Simulation summary

Crystal  Space group  Theory  net spin moment [Bohr magnetons per atom]
Sr5Ir4As4Br2F4  I4/mmm  DFT-r2SCAN  0.00